First-principles data

formula, space group, functional, result
Rb4La3PuO8, R-3m, r2SCAN+U, nearest neighbours (Pu–O) 2.42 Å; nearest neighbours (La–O) 2.45 Å; nearest neighbours (Rb–O) 2.97 Å
CsRb2SiF7, P4/mbm, r²SCAN, nearest neighbours (Si–F) 1.69 Å; nearest neighbours (Rb–F) 2.86 Å; nearest neighbours (Cs–F) 2.93 Å
AlVF5, Immm, r2SCAN+U, nearest neighbours (Al–F) 1.77 Å; nearest neighbours (V–F) 2.03 Å
ε-FeSi, P213, r²SCAN, nearest neighbours (Fe–Si) 2.27 Å
Tl3NpI8, C222, r2SCAN+U, nearest neighbours (Np–I) 3.02 Å; nearest neighbours (Tl–I) 3.13 Å
Tl2HgPu3O12, P-1, r2SCAN+U, nearest neighbours (Pu–O) 1.76 Å; nearest neighbours (Hg–O) 2.02 Å; nearest neighbours (Tl–O) 2.67 Å
Cs2CuAmBr6, Fm-3m, r2SCAN+rVV10, nearest neighbours (Cu–Br) 2.62 Å; nearest neighbours (Am–Br) 2.86 Å; nearest neighbours (Cs–Br) 3.88 Å
NbW2Se4S2, R3m, r2SCAN+rVV10, nearest neighbours (Nb–S) 2.47 Å; nearest neighbours (W–Se) 2.53 Å